DFT results

Q: What does DFT (PBEsol) give for the band of the bend of OH bonded to Si (mixed with the Si-O stretch of OH bonded to Si; motion of the slab's own bonds; the higher in wavenumber of 2 such; one mode per cell) at the reacting site before the step Ga-O-H* + HfCl4 → Ga-O-HfCl3* + HCl (earlier: GaMe3 binds at O-H and loses Me as CH4, then H2O replaces the grafted group's Me with OH, releasing CH4 (twice)) on hydroxylated α-cristobalite SiO₂(101) (single silanols, 4.9 OH/nm²) (simulation cell of 1.6 nm²) (remark: such values missed their lab check in r2SCAN+rVV10; another conformer than in r2SCAN+rVV10)?
A: The harmonic vibrational frequency is 907 cm-1.